Calculated properties

Q: What does PBEsol+DMFT give for rhombohedral MoMn<sub>3</sub>S<sub>8</sub> in R-3m, no. 166?
A: The maximum dynamically screened moment of a d shell in the paramagnetic state is 2.965 μB and the largest instantaneous d-electron local moment is 3.233 μB.

Q: What does PBEsol+DMFT give for cubic AlNiP in F-43m, no. 216?
A: The maximum dynamically screened moment of a d shell in the paramagnetic state is 0.000 μB, the largest instantaneous d-electron local moment is 0.939 μB and the mass enhancement m*/m is 1.076.

Task: estimate the PBEsol+DMFT result for τ-MnAl in P4/mmm.
Answer: maximum dynamically screened moment of a d shell in the paramagnetic state 2.526 μB and largest instantaneous d-electron local moment 2.941 μB

Task: estimate the PBEsol+DMFT result for tetragonal Al<sub>2</sub>RuHf in I-4m2, no. 119.
Answer: maximum dynamically screened moment of a d shell in the paramagnetic state 0.000 μB and largest instantaneous d-electron local moment 1.466 μB

Task: estimate the PBEsol+DMFT result for monoclinic InCd<sub>2</sub>Co<sub>6</sub>Sc<sub>3</sub> in C2/m, no. 12.
Answer: maximum dynamically screened moment of a d shell in the paramagnetic state 0.330 μB, largest instantaneous d-electron local moment 1.425 μB and mass enhancement m*/m 1.606

Q: What does PBEsol+DMFT give for orthorhombic Au<sub>5</sub>Fe in Cmmm, no. 65 (fixed PdAu<sub>5</sub> cell)?
A: The maximum dynamically screened moment of a d shell in the paramagnetic state is 2.830 μB and the largest instantaneous d-electron local moment is 2.897 μB.

Q: What does PBEsol+DMFT give for L10 PtCo (ε_[001] = +1%, uniaxial)?
A: The maximum dynamically screened moment of a d shell in the paramagnetic state is 1.427 μB, the largest instantaneous d-electron local moment is 1.857 μB and the mass enhancement m*/m is 3.346.

Q: What does PBEsol+DMFT give for Ti3VC2Sb2 in P3m1?
A: The maximum dynamically screened moment of a d shell in the paramagnetic state is 0.154 μB, the largest instantaneous d-electron local moment is 1.828 μB and the mass enhancement m*/m is 1.144.

Q: What does PBEsol+DMFT give for SrCu2F6 in P-31m?
A: The maximum dynamically screened moment of a d shell in the paramagnetic state is 0.961 μB and the largest instantaneous d-electron local moment is 0.981 μB.

Q: What does PBEsol+DMFT give for VO in P4/nmm (+0.75% shear strain between [100] and [001])?
A: The maximum dynamically screened moment of a d shell in the paramagnetic state is 0.514 μB, the largest instantaneous d-electron local moment is 1.793 μB and the mass enhancement m*/m is 1.772.

Task: estimate the PBEsol+DMFT result for rhombohedral MnS<sub>2</sub> in R-3m, no. 166 ((0001) biaxial strain, ε<sub>∥</sub> = +3.6%, ε<sub>⊥</sub> = 0).
Answer: maximum dynamically screened moment of a d shell in the paramagnetic state 3.249 μB and largest instantaneous d-electron local moment 3.471 μB

Task: estimate the PBEsol+DMFT result for tetragonal ZnAu<sub>2</sub>Pd in I-4m2, no. 119.
Answer: maximum dynamically screened moment of a d shell in the paramagnetic state 0.011 μB, largest instantaneous d-electron local moment 0.584 μB and mass enhancement m*/m 1.006

Q: What does PBEsol+DMFT give for TiSnS2Te2 in P3m1?
A: The maximum dynamically screened moment of a d shell in the paramagnetic state is 0.093 μB, the largest instantaneous d-electron local moment is 1.476 μB and the mass enhancement m*/m is 1.049.

Q: What does PBEsol+DMFT give for cubic Ga<sub>4</sub>Mn in Im-3m, no. 229 (at p = 8 GPa)?
A: The maximum dynamically screened moment of a d shell in the paramagnetic state is 0.566 μB, the largest instantaneous d-electron local moment is 1.936 μB and the mass enhancement m*/m is 1.596.

Q: What does PBEsol+DMFT give for β-MoB in Cmcm, no. 63?
A: The maximum dynamically screened moment of a d shell in the paramagnetic state is 0.056 μB, the largest instantaneous d-electron local moment is 1.717 μB and the mass enhancement m*/m is 1.086.

Task: estimate the PBEsol+DMFT result for tetragonal Co<sub>2</sub>ZrAs<sub>2</sub> in I4/mmm, no. 139.
Answer: maximum dynamically screened moment of a d shell in the paramagnetic state 0.338 μB, largest instantaneous d-electron local moment 1.365 μB and mass enhancement m*/m 1.577

Task: estimate the PBEsol+DMFT result for orthorhombic PtPdW in Cmcm, no. 63 (+2.4% (100) biaxial strain).
Answer: maximum dynamically screened moment of a d shell in the paramagnetic state 0.013 μB, largest instantaneous d-electron local moment 0.796 μB and mass enhancement m*/m 1.016

Q: What does PBEsol+DMFT give for orthorhombic WNb<sub>3</sub>CN<sub>2</sub> in Imm2, no. 44?
A: The maximum dynamically screened moment of a d shell in the paramagnetic state is 0.078 μB, the largest instantaneous d-electron local moment is 1.650 μB and the mass enhancement m*/m is 1.067.

Task: estimate the PBEsol+DMFT result for rhombohedral RhNaO<sub>2</sub> in R3m, no. 160.
Answer: maximum dynamically screened moment of a d shell in the paramagnetic state 0.000 μB and largest instantaneous d-electron local moment 0.990 μB

Q: What does PBEsol+DMFT give for monoclinic VSb<sub>4</sub> in C2/c, no. 15?
A: The maximum dynamically screened moment of a d shell in the paramagnetic state is 1.393 μB, the largest instantaneous d-electron local moment is 2.350 μB and the mass enhancement m*/m is 2.633.

Task: estimate the PBEsol+DMFT result for tetragonal AgMoHf<sub>2</sub> in P4/mmm, no. 123.
Answer: maximum dynamically screened moment of a d shell in the paramagnetic state 0.087 μB, largest instantaneous d-electron local moment 1.689 μB and mass enhancement m*/m 1.035

Task: estimate the PBEsol+DMFT result for monoclinic Al<sub>3</sub>AgCu<sub>2</sub>O<sub>6</sub> in C2/m, no. 12.
Answer: maximum dynamically screened moment of a d shell in the paramagnetic state 0.000 μB and largest instantaneous d-electron local moment 0.330 μB

Q: What does PBEsol+DMFT give for trigonal SnNiAuIn in P3m1, no. 156 (-0.75% (11-20) biaxial strain)?
A: The maximum dynamically screened moment of a d shell in the paramagnetic state is 0.055 μB, the largest instantaneous d-electron local moment is 0.959 μB and the mass enhancement m*/m is 1.125.

Q: What does PBEsol+DMFT give for tetragonal TiHf<sub>3</sub>C<sub>2</sub>N<sub>2</sub> in P4mm, no. 99?
A: The maximum dynamically screened moment of a d shell in the paramagnetic state is 0.113 μB, the largest instantaneous d-electron local moment is 1.475 μB and the mass enhancement m*/m is 1.113.